Calculated properties

According to LDA, Mn3Co3Pt2 (space group P4mm) (+1.2% uniaxial strain along [110]) (remark: not the ground state) has a N(E) within ~0.2 eV of EF of 1.165 states/eV per atom, a spin polarisation in the vicinity of the Fermi level of -32.12 % and a highest spin moment of any atom of 3.488 Bohr magnetons.
According to LDA, tetragonal Ti2HgC2 (space group P4mm, No. 99) (+1.5% [110] uniaxial strain, lateral dimensions fixed) has a N(E) within ~0.2 eV of EF of 0.313 states/eV per atom.
At the r2SCAN level, monoclinic ordered W0.5Mo0.5GeSi (space group Cm, No. 8) shows a N(E) within ~0.2 eV of EF of 0.092 states/eV per atom.
At the PBEsol level, tetragonal W6RhPt (space group P4/mmm, No. 123) (biaxial ε∥ = +2%, (001) plane) shows a N(E) within ~0.2 eV of EF of 0.911 states/eV per atom, a strain energy of 10.10 meV/atom and a half-trace of the in-plane stress tensor (compression negative) of 4.785 GPa.